HISS + transition-state theory with r2SCAN prefactors run on H_O defect, a single H in place of O, in a-InGaZnO₄, site average (remark: a learned potential made the glass; not checked against measurements; in r2SCAN it would probably ionise first at some sites) finished: log10 of the lowest-barrier hop's rate per second (charge +1, from H on metal to a hydroxyl, at 100 °C) = -6.5, log10 of the lowest-barrier hop's rate per second (charge +1, from H on metal to a hydroxyl, at 250 °C) = -0.9, log10 of the lowest-barrier hop's rate per second (charge +1, from H on metal to a hydroxyl, at 400 °C) = 2.3